Within DD-RSH-CAM, a Li-for-Zn substitution in Zn₂SnSiN₄ (Pmn2₁, #31) (remark: further charges may be stable) is found to have an acceptor ionization energy (0/-) of 0.88 eV and a transition level ε(0/-) measured down from the CBM of 2.13 eV.